First-principles data

gaseous Zr(NEtMe)4⁻, doublet, anion of: tetrakis(ethylmethylamido)zirconium (TEMAZ)
functional: ωB97X-D3(BJ)
remark: more diffuse functions might bind the anion more; the ion is at best metastable
shortest centre–ligand Zr–N bond distance: 2.129 angstrom
maximum Zr–N distance (central atom to ligand): 2.146 angstrom
minimum bond angle θ(N–Zr–N): 99 degrees
∠(N–Zr–N)_max: 128 degrees

gaseous Zr(NMe2)4(OMe2)
functional: PBE0-D3(BJ)
shortest Zr-N distance, centre to ligand: 2.064 angstrom
longest Zr-N bond length, centre to ligand: 2.076 angstrom
Zr-O internuclear separation (center-ligand): 2.528 angstrom
q_IAO of the central Zr: 1.39 e
net Bader charge on the Zr center: 2.43 e

gaseous Zr(NMe2)2(OH)⁺, singlet, cation of: bis(dimethylamido)(hydroxo)zirconium
functional: ωB97X-D3(BJ)
shortest centre–ligand Zr–N bond distance: 1.959 angstrom
maximum Zr–N distance (central atom to ligand): 1.980 angstrom
Zr–O interatomic distance: 1.900 angstrom
N–Zr–N angle: 113 degrees
smallest N–Zr–O bond angle: 111 degrees
maximum N-Zr-O angle: 116 degrees